## triclinic CaSi2O5, C at the O position, Wyckoff 2i, x = 0.07, y = 0.2, z = 0.39, growth conditions giving the defect its lowest formation energy
r²SCAN with HSE06 band edges results
remark: further charges may be stable
formation energy with Fermi level at valence band top (charge -2): 12.00 eV